Simulation summary

[LAK on r2SCAN geometries] low-density amorphous InGaZnO4 (5.53 g/cm³), O atom (bonded to 2 In, 1 Ga and 1 Zn; 3.93 Å from the defect) at an O vacancy holding one H (charge -1; as H on metal; the missing O was bonded to 2 In and 1 Zn; nearest metals Zn at 1.7 Å, In at 1.7 Å, In at 2.3 Å, Zn at 3.2 Å and In at 3.3 Å) (remark: such values missed their lab check; a learned potential made the glass; metals trap two of the electrons, and in HSE06 such forms are almost never as stable as charge +1): quadrupole coupling C_Q of ¹⁷O = 1.33 MHz